monoclinic hafnium(IV) oxide, Al–S defect pair (AlHf–SO) by HSE06 (remark: a level of Al_Hf–S_O may be missing) => (+3/−1) level relative to the valence band maximum 2.39 eV, (+3/−1) level's depth below the conduction band minimum 3.30 eV
Ba2SrO3 (Fddd), (102) facet, top layer half a layer of Ba2O2, then BaSrO2, from the bulk band edges by HSE06 => VBM depth below vacuum 3.88 eV
AgCuZnSnSe4 (I-4), Mg dopant on a Cu site (MgCu), at the allowed chemical potentials that minimize its formation energy by r2SCAN+rVV10 with HSE06 band edges => formation energy E_f of the defect with charge +1 for a Fermi level at the top of the valence band -0.13 eV, formation energy E_f of the defect with charge 0 for a Fermi level at the top of the valence band 0.65 eV
Ag2MgGaF7 (Imma), (110) surface, ending in half a plane of F over F and F, from the bulk band edges by r²SCAN => conduction band minimum below the vacuum level 4.56 eV
YB3O6 (Ibam), interstitial O by DD-RSH-CAM (remark: further charges may be stable) => (0/−1) level relative to the valence band maximum 3.21 eV, (0/−1) level's depth below the conduction band minimum 5.93 eV, (−1/−2) level relative to the valence band maximum 3.62 eV, (−1/−2) level's depth below the conduction band minimum 5.52 eV
chalcopyrite copper indium ditelluride, vanadium dopant on a Cu site by r2SCAN+rVV10 with HSE06 band edges => (+2/+1) level relative to the valence band maximum 0.03 eV, (+2/+1) level's depth below the conduction band minimum 1.00 eV, (+1/0) level relative to the valence band maximum 0.92 eV, (+1/0) level's depth below the conduction band minimum 0.10 eV
alpha-rhombohedral elemental boron, small hole polaron by r²SCAN (remark: no self-trapped carrier was found) => trapping energy 0.00 eV
Ca2ZrTiSi2O10 (P-1), F dopant on an O site (FO), 2i site, fractional coordinates 0.39, 0.24, 0.57, growth regime where this defect forms most readily by r2SCAN with HSE06 band edges (remark: further charges may be stable) => formation energy with the Fermi level at midgap -0.23 eV
In4Sn3O12 (P1), In vacancy (VIn), Wyckoff position 1a at (0, 0, 0), chemical potentials most favourable to the defect by r2SCAN with HSE06 band edges => formation energy with the Fermi level at midgap 4.76 eV
ThCo2Sn2 (P4/nmm), (101) facet, top layer Th, then CoSn by r²SCAN => specific surface energy 1.39 J/m²
KBaYSi2O7 (P2_1/c), Zr dopant on an Y site (ZrY) by r2SCAN with HSE06 band edges => (+1/0) level relative to the valence band maximum 5.66 eV, (+1/0) level's depth below the conduction band minimum 0.83 eV, (0/−1) level relative to the valence band maximum 6.45 eV, (0/−1) level's depth below the conduction band minimum 0.04 eV
ZrRu3C (Pm-3m) by r²SCAN => E_form -0.37 eV atom⁻¹
CeFe2Al10 (Cmcm), (001) facet, top layer Al, then Al and Fe2Al2 and, on the other side, top layer CeAl4, then Al by r²SCAN => mean E_surf 1.27 J/m², average isotropic surface stress (positive = tensile) 1.2 N/m
ordered Hf0.5Zr0.5O2 (Pc), O–O defect pair (O_i–O_i), ordered alloy by HSE06 => metastable (+3/+2) level relative to the valence band maximum 0.48 eV, metastable (+3/+2) level's depth below the conduction band minimum 5.10 eV, metastable (+2/+1) level relative to the valence band maximum 1.26 eV, metastable (+2/+1) level's depth below the conduction band minimum 4.32 eV, metastable (+1/0) level relative to the valence band maximum 0.91 eV, metastable (+1/0) level's depth below the conduction band minimum 4.67 eV
C8H20Cl4N2Pb (P2_1/c), N vacancy (VN) by HSE06 (remark: By its imaginary polar vibration the perfect crystal would distort at 0 K, and these numbers are for the undistorted form) => (+1/−1) level relative to the valence band maximum 1.10 eV, (+1/−1) level's depth below the conduction band minimum 2.80 eV
Zr5Ge3 (P63/mcm), (0001) surface, ending in half a plane of Zr over Zr3Ge3 by r²SCAN => isotropic surface stress f (tensile positive) 1.9 N/m
TiNb4S8 (P6_3/mmc) by r²SCAN => shortest Nb–S distance 2.45 Å, shortest Ti–S distance 2.45 Å
lithiowodginite (LiTa3O8), F dopant on an O site (FO), frac. coords [0.15, 0.05, 0.06], Wyckoff symbol 8f by r2SCAN with HSE06 band edges (remark: further charges may be stable) => (+1/0) level relative to the valence band maximum 4.60 eV, (+1/0) level's depth below the conduction band minimum 0.34 eV
Ga2TaSbO8 (Cmmm), (010) facet, top layer 2 O, then Ga2TaSbO4 by r²SCAN => calculated surface band gap 2.35 eV
YNiSb (F-43m), Sn dopant on a Sb site (SnSb), at the allowed chemical potentials that minimize its formation energy by r2SCAN with HSE06 band edges => formation energy with the Fermi level at midgap -0.15 eV
ZnAl0.5V1.5O4 (I4_1/a), statistically disordered mixed crystal by r2SCAN+U => volume per atom 10.3 A^3/atom
Aurivillius-phase Bi2W2O9 (Pbcn), neutral W vacancy (VW), μ_W at the W-rich limit by r²SCAN => energy of formation 13.29 eV
CaZr2TeO8 (Cmmm), F dopant on an O site (FO), lattice site 4i, frac. coords [0, 0.32, 0] by r2SCAN with HSE06 band edges => number of unpaired spins in charge state +1 0.00, number of unpaired spins in charge state 0 1, number of unpaired spins in charge state -1 0.00
VTeS (P3m1) by r2SCAN+rVV10 => volume per atom 22.1 A^3/atom
Ti2Ta2C3 (C2/m), (201) facet, top layer Ti, then C by r²SCAN => outward relaxation of surface Ti atoms relative to the slab center -0.11 Å
Cs2LiVO4 (Cmc21), (041) surface, ending in Cs over CsO, O and V, from the bulk band edges by HSE06 => conduction band minimum below the vacuum level -0.66 eV
diamond-cubic Ge (Fd-3m), Ga on Ge's site next to Si on Ge's site by HSE06 => binding energy E_b for (Ga_Ge–Si_Ge)^-1 from Ga_Ge^-1 + Si_Ge^0 (> 0 is attractive) -0.02 eV
Ni2VSn (C2/m), (31-1) surface, ending in Ni2VSn over Ni2VSn by r²SCAN => magnetic moment within the atomic spheres of the uppermost V atoms 2.00 Bohr magnetons
MgHg2Cd2Se5 (I-4m2), (001) facet, top layer half a layer of Hg, then Se and Hg, from the bulk band edges by r2SCAN+rVV10 => conduction band minimum below the vacuum level 5.01 eV
Zr5Si3N (P6_3/mcm), (10-10) facet, top layer Si, then Zr by r²SCAN => isotropic surface stress f (tensile positive) 3.0 N/m
Sm3Si2O6Cl5 (C2/m), neutral Sm vacancy, site 8j at 0.17 0.25 0.67, Sm-rich by r²SCAN => energy of formation 13.74 eV
rutile titanium(IV) oxide (P4_2/mnm), Mg–Nb defect pair (MgTi–NbTi) by HSE06 (remark: sensitive to the host's soft mode; the host may rearrange around Mg_Ti–Nb_Ti(+1)) => binding energy E_b for (Mg_Ti–Nb_Ti)^+1 from Mg_Ti^0 + Nb_Ti^+1 (> 0 is attractive) 0.10 eV